compound  case  method  remark  result
freestanding (011)-oriented ZrO₂ thin film 8 cation layers thick, cut from the ferroelectric orthorhombic Pca2_1 phase  top and bottom surfaces each with 1 adsorbed NH₃ per 38 Å² cell, polar direction c  one-shot HSE06 on r2SCAN+rVV10 orbitals and geometries  this method missed its lab check; it may have no barrier to the lower form; sensitive to the arrangement of H; only metastable; the k-mesh can miss a band edge  bulk-referenced ionization potential of the positively polarized surface 6.32 eV; ionization energy from the bulk VBM at the negative polar surface 8.26 eV
free-standing HfO₂ slab (parent phase: tetragonal P42/nmc, orientation: (001), cation layers: 6)  indexed using lattice constants 3.6 × 3.6 × 5.2 Å, uncoated, variable-cell relaxation in plane, as-cut area basis  one-shot HSE06 on r2SCAN+rVV10 orbitals and geometries  not checked against measurements; the film left that phase as it relaxed, and what it became depends on the search; the k-mesh can miss a band edge  average ionization potential of the two surfaces 9.27 eV; χ (mean of both faces) 3.29 eV; theoretical electronic band gap (counting any surface states) 5.98 eV
free-standing (0001) film of 4 cation layers cut from layered hexagonal (P63/mmc) ZnO  indexing cell: 3.4 × 3.4 × 4.4 Å, adsorbates: none  r2SCAN+rVV10  not checked against measurements; the k-mesh can miss a band edge  average ionization potential of the two surfaces 5.78 eV; χ (mean of both faces) 4.09 eV; theoretical electronic band gap (counting any surface states) 1.69 eV
free-standing Hf₀.₅Zr₀.₅O₂ slab (parent phase: tetragonal P42/nmc, orientation: (101), cation layers: 2)  orientation given in the axes of a 3.6 × 3.6 × 5.2 Å cell, Hf planes alternating with Zr planes, both faces clean  one-shot HSE06 on r2SCAN+rVV10 orbitals and geometries  not checked against measurements; the k-mesh can miss a band edge  depth of the valence band maximum below the higher of the two surface vacuum levels 7.91 eV; ionization energy of the surface with the lower vacuum level 7.87 eV; depth of the conduction band minimum below the higher of the two surface vacuum levels 2.20 eV; EA (lower-vacuum-level face) 2.16 eV; theoretical electronic band gap (counting any surface states) 5.71 eV
free-standing β-Ga₂O₃ (001) slab (C2/m phase) with 6 cation layers  Miller indices referred to a 12.2 × 3.0 × 5.8 Å cell, 2×1 surface cell, 1 H₂O adsorbed per 37 Å² cell on each surface  r2SCAN+rVV10  not checked against measurements; sensitive to the arrangement of H; the k-mesh can miss a band edge  average ionization potential of the two surfaces 6.75 eV; χ (mean of both faces) 4.12 eV; theoretical electronic band gap (counting any surface states) 2.63 eV
3-cation-layer rutile (P42/mnm) GeO₂(001) slab in vacuum  unpassivated, symmetry enforced  one-shot HSE06 on r2SCAN+rVV10 orbitals and geometries  not checked against measurements; keeps its phase only while its symmetry is held; the k-mesh can miss a band edge  average ionization potential of the two surfaces 8.12 eV; χ (mean of both faces) 5.75 eV; theoretical electronic band gap (counting any surface states) 2.37 eV
unsupported (-201) nanosheet of 2 cation layers taken from the θ polymorph of Al₂O₃ (C2/m)  indexing cell: 11.8 × 2.9 × 5.6 Å, adsorbates: none  r2SCAN+rVV10  not checked against measurements; the film left that phase as it relaxed, and what it became depends on the search; the k-mesh can miss a band edge  depth of the valence band maximum below the higher of the two surface vacuum levels 8.51 eV; ionization energy of the surface with the lower vacuum level 6.86 eV; depth of the conduction band minimum below the higher of the two surface vacuum levels 4.05 eV; EA (lower-vacuum-level face) 2.41 eV; theoretical electronic band gap (counting any surface states) 4.45 eV
a free-standing (0001) film of 3 cation layers cut from wurtzite (P63mc) GaN  2×2 cell, with 3 × (F⁻ added on the positive face and H⁺ added on the negative face) per 35 Å² cell  HSE06 on r2SCAN+rVV10 geometries  this method missed its lab check; sensitive to the arrangement of H; the k-mesh can miss a band edge  bulk-referenced ionization potential of the positively polarized surface 8.03 eV; ionization energy from the bulk VBM at the negative polar surface 4.83 eV